When TaNbSi3C5 (space group P3m1, trigonal) is calculated with DFT (PBEsol), the shear modulus (VRH average) is 104.1 GPa, the VRH Young's modulus is 267.5 GPa, the single-crystal elastic constant C11 is 397.4 GPa, the single-crystal elastic constant C12 is 118.5 GPa, the single-crystal elastic constant C13 is 109.7 GPa and the single-crystal elastic constant C33 is 393.7 GPa.

When intermetallic LaPtCu4 (space group F-43m, cubic) is calculated with PET-OMat-S (machine-learned potential), the shear modulus (VRH average) is 28.63 GPa, the VRH Young's modulus is 79.15 GPa, the single-crystal elastic constant C11 is 146.7 GPa, the single-crystal elastic constant C12 is 94.79 GPa, the single-crystal elastic constant C44 is 30.58 GPa and the Poisson's ratio (Hill) is 0.382.

We ran PET-OMAD-S (machine-learned potential) on LaNiSiN (space group P4/nmm, tetragonal) and found that its shear modulus (VRH average) is 17.36 GPa, its VRH Young's modulus is 49.82 GPa, its single-crystal elastic constant C11 is 171.1 GPa, its single-crystal elastic constant C12 is 96.69 GPa, its single-crystal elastic constant C13 is 92.62 GPa and its single-crystal elastic constant C33 is 254.1 GPa.

When ordered Cs0.5Rb0.5PF4 (space group C2, monoclinic) is calculated with r2SCAN meta-GGA, the shear modulus (VRH average) is 4.68 GPa, the VRH Young's modulus is 12.71 GPa, the Poisson's ratio (Hill) is 0.359, the polycrystalline longitudinal sound velocity is 2.632 km s⁻¹ and the speed of sound (shear waves, polycrystal) is 1.235 km s⁻¹.

When RbKAgNbO4 (space group I-4, tetragonal) is calculated with DFT (PBEsol), the shear modulus (VRH average) is 8.71 GPa, the VRH Young's modulus is 24.55 GPa, the single-crystal elastic constant C11 is 57.27 GPa, the single-crystal elastic constant C12 is 37.46 GPa, the single-crystal elastic constant C13 is 40.82 GPa and the single-crystal elastic constant C33 is 52.96 GPa.

When Nb3WCN2 (space group Imm2, orthorhombic) is calculated with PET-MAD-S 1.6 (machine-learned potential), the shear modulus (VRH average) is 113.2 GPa, the VRH Young's modulus is 298.1 GPa, the Poisson's ratio (Hill) is 0.316, the polycrystalline longitudinal sound velocity is 6.476 km s⁻¹, the speed of sound (shear waves, polycrystal) is 3.358 km s⁻¹ and the Debye temperature derived from elastic moduli is 490.5 K.

When Al2BNP2 (space group Cm, monoclinic) is calculated with MACE-MPA-0 (machine-learned potential), the shear modulus (VRH average) is 50.76 GPa, the VRH Young's modulus is 130.2 GPa, the Poisson's ratio (Hill) is 0.282, the empirical-model Hv is 7.665 GPa, the polycrystalline longitudinal sound velocity is 7.783 km s⁻¹ and the speed of sound (shear waves, polycrystal) is 4.286 km s⁻¹.

When B2CSe (space group I-42d, tetragonal) is calculated with SevenNet-l3i5 (machine-learned potential), the shear modulus (VRH average) is 113.4 GPa, the VRH Young's modulus is 293.2 GPa, the single-crystal elastic constant C11 is 356.4 GPa, the single-crystal elastic constant C12 is 171.5 GPa, the single-crystal elastic constant C13 is 183.3 GPa and the single-crystal elastic constant C33 is 336.5 GPa.

When Zn6SeTe5 (space group P-4m2, tetragonal) is calculated with PET-OMat-S (machine-learned potential), the shear modulus (VRH average) is 21.47 GPa, the VRH Young's modulus is 55.46 GPa, the single-crystal elastic constant C11 is 79.77 GPa, the single-crystal elastic constant C12 is 20.07 GPa, the single-crystal elastic constant C13 is 34.50 GPa and the single-crystal elastic constant C33 is 61.40 GPa.

We ran DFT (PBEsol) on InGa2Al2N5 (space group Cm) and found that its shear modulus (VRH average) is 96.04 GPa, its VRH Young's modulus is 244.7 GPa, its highest phonon frequency at q = 0 for the cell used in the calculation is 737.0 cm^-1, its energy of mixing ΔE_mix (reference states: Ga3Al2N5 and In3Al2N5, both in space group Imm2) is 15.09 meV per atom, its Poisson's ratio (Hill) is 0.274 and its empirical-model Hv is 14.50 GPa.

We ran vdW-DF2 on potassium gallium fluoride (KGaF3) (space group P-1, triclinic) and found that its shear modulus (VRH average) is 11.10 GPa, its VRH Young's modulus is 28.83 GPa, its highest phonon frequency at q = 0 for the cell used in the calculation is 547.7 cm^-1, its Poisson's ratio (Hill) is 0.299, its polycrystalline longitudinal sound velocity is 3.581 km s⁻¹ and its speed of sound (shear waves, polycrystal) is 1.917 km s⁻¹.

We ran MACE-MPA-0 (machine-learned potential) on niobium gold boride (NbAuB) (space group P-62m, hexagonal) and found that its shear modulus (VRH average) is 72.39 GPa, its VRH Young's modulus is 197.6 GPa, its single-crystal elastic constant C11 is 306.2 GPa, its single-crystal elastic constant C12 is 206.9 GPa, its single-crystal elastic constant C13 is 207.2 GPa and its single-crystal elastic constant C33 is 336.6 GPa.

We ran PET-OMAD-S (machine-learned potential) on Rb2TiBr4Cl2 (space group I4/mmm, tetragonal) and found that its shear modulus (VRH average) is 6.97 GPa, its VRH Young's modulus is 17.66 GPa, its highest phonon frequency at q = 0 for the cell used in the calculation is 338.9 cm^-1, its energy of mixing ΔE_mix (reference states: Rb2TiBr6 and Rb2TiCl6, both in space group Fm-3m) is 1.468 meV per atom, its Poisson's ratio (Hill) is 0.268 and its polycrystalline longitudinal sound velocity is 2.420 km s⁻¹.

When zinc aluminum tin oxide (ZnAl2SnO6) (space group P-3m1, trigonal) is calculated with SevenNet-0+D3(BJ) (machine-learned potential), the shear modulus (VRH average) is 49.05 GPa, the VRH Young's modulus is 122.2 GPa, the single-crystal elastic constant C11 is 253.5 GPa, the single-crystal elastic constant C12 is 106.6 GPa, the single-crystal elastic constant C13 is 35.52 GPa and the single-crystal elastic constant C33 is 61.41 GPa.

We ran DFT (PBEsol) on In5NP4 (space group I-4, tetragonal) and found that its shear modulus (VRH average) is 34.36 GPa, its VRH Young's modulus is 89.62 GPa, its single-crystal elastic constant C11 is 114.1 GPa, its single-crystal elastic constant C12 is 52.16 GPa and its single-crystal elastic constant C13 is 61.87 GPa.

When Pb3SSe2 (space group P-3m1) is calculated with DFT-LDA, the shear modulus (VRH average) is 33.27 GPa, the VRH Young's modulus is 84.25 GPa, the single-crystal elastic constant C11 is 102.8 GPa, the single-crystal elastic constant C12 is 30.55 GPa, the single-crystal elastic constant C13 is 47.31 GPa and the single-crystal elastic constant C33 is 84.86 GPa.